elemental manganese (Mn) (space group P6₃/mmc, #194), (0001) facet, 5.9 Å thick film / DFT (LDA) / workfunction 5.36 eV [lab value: Mn (α, I-43m): work function = 3.83 eV]
Rb2TiF5 (space group Immm), (010) surface, 9.5 Å film / r2SCAN+D3(BJ)-ATM / workfunction 2.51 eV
FeGa₄IrY₂ (space group Amm2, #38), (010) facet, 8.4 Å thick film / HISS (remark: not the ground state) / workfunction 4.08 eV
Au₂GaMg (space group P6₃/mmc, #194), (101̄0) facet, 7.6 Å thick film / DFT (LDA) / workfunction 4.49 eV
D022 Pt₃V, (100) facet, 5.8 Å thick film / DFT-PBEsol / workfunction 5.10 eV
Mo₃S₁₀Ta₂, V_S× (site 1 of 5) in a sheet, periodic cell with 30 atoms / optB88-vdW / workfunction 5.86 eV
Ba₂NiZn (space group R3m, #160), (112̄0) facet, 6.5 Å thick film / DFT-r2SCAN / workfunction 2.46 eV
iron germanium telluride (Fe₃GeTe₂) (space group P6₃/mmc, #194), two-dimensional (2D) nanosheet, 2-layer slab / r2SCAN+D3(BJ) / workfunction 4.60 eV